First-principles data

Formula	Symmetry	Case	Theory	Largest screened d-shell local moment in the paramagnetic phase [Bohr magnetons]	Maximum short-time (τ = 0) d-shell moment [Bohr magnetons]
Pd9MnSc2	P4/mmm	O_{i}⁰, 24 atoms/cell	PBEsol+DMFT	4.017	4.092
AlCuTi	Amm2	Li_{Cu} (site 2 of 3), substituted fraction x = 1/12	PBEsol+DMFT	0.660	1.754
PtCoFe6	I4/mmm	-	PBEsol+DMFT	2.277	2.598
CsCrTe2	C2/m	-	PBEsol+DMFT	3.486	3.671